Computed values

| formula | symmetry | system | functional | remark | result |
|---|---|---|---|---|---|
| hexagonal Y3PtIn5 | P-62m | - | r2SCAN+SOC | - | density of states N(E) averaged over approximately EF ± 0.2 eV 0.262 states/eV per atom |
| HfPdAgIn | F-43m | (110) surface, 9.3 Å film | r2SCAN+rVV10 | - | density of states N(E) averaged over approximately EF ± 0.2 eV 0.629 states/eV per atom |
| Fe4Co3PtNi2 | Amm2 | - | DFT (PBEsol) | - | density of states N(E) averaged over approximately EF ± 0.2 eV 1.034 states/eV per atom; spin polarization ratio near the Fermi energy -35.36 %; VRH shear modulus G 92.68 GPa; VRH-averaged elastic modulus E 241.6 GPa; largest on-site spin moment 2.712 Bohr magnetons; Hill-averaged Poisson ratio 0.303 |
| tetragonal ErTiGe(001) surface | P4/nmm | 7.6 Å film | r2SCAN+SOC | - | density of states N(E) averaged over approximately EF ± 0.2 eV 1.103 states/eV per atom; largest on-site spin moment 2.518 Bohr magnetons; magnitude of the largest atomic orbital magnetic moment 2.156 Bohr magnetons |
| cubic TiPdNiAl(110) surface | F-43m | 6.4 Å film | DFT (r2SCAN) | doubtful | density of states N(E) averaged over approximately EF ± 0.2 eV 0.534 states/eV per atom |
| rhombohedral AuInSn2(11-20) surface | R3m | 8.7 Å film | DFT (r2SCAN) | doubtful | density of states N(E) averaged over approximately EF ± 0.2 eV 0.368 states/eV per atom |
| tetragonal BaAuAgGe2(100) surface | I-4m2 | 6.9 Å film | DFT (PBEsol) | - | density of states N(E) averaged over approximately EF ± 0.2 eV 0.626 states/eV per atom |
| orthorhombic BaNi2Si(100) surface | Pmmn | 8.0 Å film | DFT (LDA) | doubtful | density of states N(E) averaged over approximately EF ± 0.2 eV 0.636 states/eV per atom |
| tetragonal MgSc3Ni2(110) surface | P4/mmm | 4.4 Å film | DFT (LDA) | - | density of states N(E) averaged over approximately EF ± 0.2 eV 0.879 states/eV per atom |
| tetragonal NaPoSe2(101) surface | I4_1/amd | 5.3 Å film | EV93 | - | density of states N(E) averaged over approximately EF ± 0.2 eV 0.406 states/eV per atom |
| IrAuSn4 | - | (101)-oriented film, about 11 Å thick ({111} on the underlying cubic axes), with Ge for the outermost Sn | DFT (LDA) | - | density of states N(E) averaged over approximately EF ± 0.2 eV 0.412 states/eV per atom |
| tetragonal Ti5In2Sb(100) surface | I4/mmm | 4.1 Å film | DFT (r2SCAN) | - | density of states N(E) averaged over approximately EF ± 0.2 eV 0.960 states/eV per atom |